{"formula": "monoclinic NiCs2AtO6", "sg": "C2/m, #12", "xc": "r2SCAN+U", "formation energy relative to the convex hull [meV per atom]": 142, "density ρ [g/cc]": 5.39, "formation energy with SOC [eV/atom]": -0.880}